Crystal & Functional & Shortest distance to an Ta atom at the most stable adsorption site [Å] & Vertical adatom height in the most favourable adsorption site, referenced to the clean surface's outermost atom [Å] & Bader charge at the most stable site [e] & Adatom local spin magnetic moment, magnitude, by Hirshfeld analysis at the energetically most favourable site [μ_B] \\
\hline
Sn adatom on Ta(100) & r2SCAN+rVV10 & 2.86 & 1.66 & -0.84 & 0.00 \\